CsPbBrCl2 (P4/mmm); r2SCAN (remark: doubtful: the cell and its end members may not have kept one structure); enthalpy of mixing ΔH_mix from the Pm-3m end members CsPbBr₃ and CsPbCl₃ 1.946 meV per atom